Simulation summary

cubic CoAl [Pm$\bar{3}$m, no. 221], under [111] uniaxial compressive stress; DFT-r2SCAN (remark: past the first instability in r2SCAN); true compressive stress (at 30% compressive strain) 413.6 GPa